Calculated properties

Crystal, Space group, System, Theory, Remark, Result
Ge3 K1 P3, Pmc2_1, -1.2% biaxial strain in the (001) plane, DFT-LDA, -, maximum distance from Ge to its first-shell neighbors 2.502 Å; ε⊥ (normal to the (001) plane) 0.721 %
Sn2SiGe3, Cm, +1% uniaxial strain along [010], r2SCAN meta-GGA, -, maximum distance from Ge to its first-shell neighbors 2.693 Å; mean transverse normal strain -0.198 %
Ge2STe, Cm, -2% biaxial strain in the (100) plane, DFT (PBEsol), -, maximum distance from Ge to its first-shell neighbors 3.103 Å; ε⊥ (normal to the (100) plane) 2.218 %
Pt4Ni2Ge3, Amm2, "+1% uniaxial strain along [001], other dimensions held", DFT (PBEsol), doubtful, maximum distance from Ge to its first-shell neighbors 2.699 Å
Ru2GeSi, P21, +4.5% uniaxial strain along [100], DFT (PBEsol), -, maximum distance from Ge to its first-shell neighbors 3.030 Å; mean transverse normal strain -1.513 %
GeSi2N4, P21/m, +1% biaxial strain in the (001) plane, DFT (PBE), -, maximum distance from Ge to its first-shell neighbors 1.874 Å; ε⊥ (normal to the (001) plane) -0.716 %
Ge2 Si4 W3, Cm, +0.75% biaxial strain in the (001) plane, r2SCAN meta-GGA, -, maximum distance from Ge to its first-shell neighbors 2.703 Å; ε⊥ (normal to the (001) plane) -0.351 %
Bi1 Ge2 Sb3 Te8, Cm, -1.6% uniaxial strain along [100], DFT (PBEsol), -, maximum distance from Ge to its first-shell neighbors 3.403 Å; mean transverse normal strain 0.414 %
Ge6 Si5 Sn1, Pmm2, -0.75% uniaxial strain along [010], DFT (PBEsol), -, maximum distance from Ge to its first-shell neighbors 2.604 Å; mean transverse normal strain 0.157 %
ordered Sn0.25Ge0.75O2, Cmmm, -2.4% uniaxial strain along [010], DFT (PBEsol), -, maximum distance from Ge to its first-shell neighbors 1.918 Å; mean transverse normal strain 0.268 %
ordered Sn0.25Ge0.75Te, Cm, -1.2% biaxial strain in the (001) plane, DFT (PBEsol), -, maximum distance from Ge to its first-shell neighbors 3.113 Å; ε⊥ (normal to the (001) plane) 2.076 %
Ba1 Ge1, Cmcm, -, DFT (PBE), -, maximum distance from Ge to its first-shell neighbors 2.683 Å
Ge2Sb2Se2Te3, Cm, +3% biaxial strain in the (001) plane, DFT (PBE), -, maximum distance from Ge to its first-shell neighbors 3.737 Å; ε⊥ (normal to the (001) plane) -0.490 %
Ge1 O8 Si1 Ti2, Immm, -, r2SCAN meta-GGA, -, maximum distance from Ge to its first-shell neighbors 1.906 Å
Co2Si-type Ni2Ge, -, -, DFT (PBE), -, maximum distance from Ge to its first-shell neighbors 2.818 Å
Ge1 O6 Ti2, C222, +1.2% uniaxial strain along [100], DFT (PBEsol), -, maximum distance from Ge to its first-shell neighbors 1.743 Å; mean transverse normal strain -0.459 %
Ge1 O3 Ti1, Amm2, at 16 GPa, DFT (PBE), -, maximum distance from Ge to its first-shell neighbors 1.939 Å; volume change -11.89 %
ordered Sn0.5Ge0.25Si0.25, Pmm2, +0.5% uniaxial strain along [001], DFT (PBE), -, maximum distance from Ge to its first-shell neighbors 2.680 Å; mean transverse normal strain -0.146 %
Ca2 Ge4 Hf1 Mg2 Sc1, Amm2, -1.6% biaxial strain in the (001) plane, DFT (PBEsol), -, maximum distance from Ge to its first-shell neighbors 2.993 Å; ε⊥ (normal to the (001) plane) 0.777 %
Co1 Ge1 Ir1 Si1, P2_1, +0.75% uniaxial strain along [100], DFT (PBE), -, maximum distance from Ge to its first-shell neighbors 3.010 Å; mean transverse normal strain -0.254 %
Pd2Ni2GeSi3, Pm, -0.5% biaxial strain in the (001) plane, DFT (PBE), -, maximum distance from Ge to its first-shell neighbors 2.686 Å; ε⊥ (normal to the (001) plane) 0.541 %
ordered Si0.5Ge0.5, Pmma, -2% biaxial strain in the (100) plane, DFT (PBEsol), -, maximum distance from Ge to its first-shell neighbors 2.421 Å; ε⊥ (normal to the (100) plane) 1.082 %
ordered TiSi0.5Ge0.5, Pmmm, -2% uniaxial strain along [001], DFT (PBEsol), -, maximum distance from Ge to its first-shell neighbors 2.854 Å; mean transverse normal strain 0.618 %
Si2GeO6, C2, +1% uniaxial strain along [010], DFT (PBE), -, maximum distance from Ge to its first-shell neighbors 1.747 Å